{"compound": "MgO (magnesium oxide)", "system": "substitutional H impurity at the O site (H_{O}), q = +1", "method": "DFT-PBEsol", "d_H–Mg (6 nearest Mg) [Å]": 2.19, "H–Mg bond-stretching force constant (6 nearest Mg neighbours) [eV/Å²]": -0.2}
{"compound": "amorphous SiO2 with one OH group to six Si (modelled as Si36O75H6)", "system": "one Kr atom, at one cell's bottleneck, centred 0.87 Å from the nearest atom of the undisturbed glass, closest contact Kr to H 2.74 Å", "method": "transition-state theory on r²SCAN+rVV10", "remark": "not checked against measurements; the glass is a bond-switching model; may hold only below about 10^5 Pa; uncertain by an order of magnitude or more; a real film may be far more permeable", "log_10 of the 25 °C dilute-gas permeability through that cell, expressed in mol s⁻¹ m⁻¹ Pa⁻¹": -30.7}
{"compound": "clean TiN(100)", "system": "reaction Ru(EtCp)2 → C14H17Ru* + H* (by C-H scission, on the surface's metal atoms; Ru(EtCp)2 = bis(ethylcyclopentadienyl)ruthenium) at a full inhibitor layer of butyltrihydroxysilane (bound by Si(nBu)(OH)3 → SiC4H11O3* + ½ H2; 5.6 per nm²), simulation cell cross-section 1.78 nm²", "method": "optB88-vdW//r²SCAN+rVV10", "remark": "not checked against measurements; a surface atom is drawn up, over an unknown barrier; from a constrained structure, not a true saddle; its electronic state is in doubt", "transition-state energy relative to the adsorbed state [eV]": 8.93}
{"compound": "CH₂NCH–MoSi₂(110) adsorption system (tetragonal substrate, molybdenum/silicon surface termination)", "method": "optB88-vdW//rev-vdW-DF2", "remark": "the same calculation in rev-vdW-DF2 missed its lab check", "E_form (ref. CH₄(g), NH₃(g), H₂(g)) [eV]": 2.06}